formula & case & functional & remark & Cl-Si distance in the transition state (breaking bond) [Å] & net Bader charge on the adsorbate in the transition state [e] & zero-point correction to the forward barrier [eV] \\
\hline
SiH2Cl2* → SiH2Cl* + Cl* on Ru/Si-terminated CsCl-type RuSi(110) with 7.2 Cl/nm² preadsorbed & A = 0.97 nm² & rev-vdW-DF2 & the saddle has no imaginary mode on a rigid slab; the surface itself rearranges; the layer rearranges into a higher form than its reference, and a lower one may exist; the saddle is mainly another motion than the bond's breaking & 2.95 & -0.11 & -0.04 \\